{"formula": "AuTlS2", "sg": "P4/mbm", "case": "(100) surface, 14.8 Å film", "xc": "r²SCAN", "surface energy [J/m2]": 0.18}
{"formula": "ZrAgAl(11-20) surface", "sg": "P6_3/mmc", "case": "9.1 Å thick film", "xc": "MS0", "remark": "doubtful: it includes the strain energy of another functional's geometry", "surface energy [J/m2]": 1.63}
{"formula": "V6WGe", "sg": "Pm-3", "xc": "AM05", "density of states within about 0.4 eV of the Fermi level [states/eV per atom]": 0.953}
{"formula": "HfNi2Si2", "sg": "I4/mmm", "case": "Bi substitutional on Hf, 1 in every 5 substituted", "xc": "vdW-DF2", "density of states within about 0.4 eV of the Fermi level [states/eV per atom]": 0.527}